Computed values

Formula & Symmetry & System & Method & Remark & Result \\
\hline
B2 VRu & Pm3̄m & substitutional silicon impurity at the vanadium site, 1 in 16 & HSE & - & electronic DOS in a window of about ±0.4 eV centered on the Fermi energy 0.932 states/eV per atom \\
GdSc₃Cu₁₆Ga₄ & P4̄3m & - & BEEF-vdW & - & electronic DOS in a window of about ±0.4 eV centered on the Fermi energy 0.256 states/eV per atom; spin polarization ratio near the Fermi energy -1.59 %; highest spin moment of any atom 6.767 Bohr magnetons \\
SrMn₂C₂ (100) & I4/mmm & 7.1 Å film & optB88-vdW & doubtful: it includes the strain energy of another functional's geometry & surface energy 2.01 J/m2 \\
BaSbO2Cl & Cmcm & (100) surface, 11.6 Å film & sX-LDA & - & ionization energy 5.75 eV \\
β-WO₃ & Pbcn & substitutional titanium impurity at the tungsten site, 1 in 8 & GGA-PBEsol & - & cell parameter a 7.618 angstrom; b-axis length 7.603 angstrom; cell length c 7.662 angstrom; average distance from the impurity site to the 6 nearest atoms 1.950 angstrom; atomic volume change ΔΩ/Ω0 1.324 % \\
TaNb₂As (110) & I4̄ & 14.5 Å film & r²SCAN & - & electronic DOS in a window of about ±0.2 eV centered on the Fermi energy 0.731 states/eV per atom \\
wolframite InNbO₄ & - & substitutional silicon impurity at the indium site, 1 in 4 & LDA & doubtful & net magnetic moment of the simulation cell (spin only) 0.125 Bohr magnetons; highest spin moment of any atom 0.065 Bohr magnetons \\
Ca₂Ir₄ZnGa₃ & P4̄m2 & - & r²SCAN & - & E_f -0.58 eV/atom \\
CdZnO₂ & P4̄m2 & neutral cadmium-on-zinc antisite defect, 32-atom cell & B1WC & - & calculated largest energy gap near the Fermi level 1.156 eV; calculated HOMO-LUMO energy gap ΔEHL 1.156 eV \\
4H-ZnS & - & substitutional titanium impurity at the zinc site (site 2 of 2), 1 in 16 & PBEsol+DMFT & - & largest lasting magnetic moment of any d shell in the paramagnetic regime 1.905 Bohr magnetons; maximum short-time (τ = 0) d-shell moment 2.089 Bohr magnetons \\
Li2BeGeSe4 & I-4 & - & HSE03 & - & calculated energy band gap 2.70 eV \\
CdSn₇O₈ & Pmm2 & neutral hydrogen at an interstitial site, 32-atom cell & r2SCAN+rVV10 & - & electronic DOS in a window of about ±0.4 eV centered on the Fermi energy 0.079 states/eV per atom \\